DFT results

compound; theory; remark; dissociation energy at 0 K [eV]
removal of a neutral NH2 fragment from WCl4(NH2)⁺ in vacuum to leave WCl4⁺; ωB97M-V//ωB97X-D3(BJ); not checked against measurements; 2.77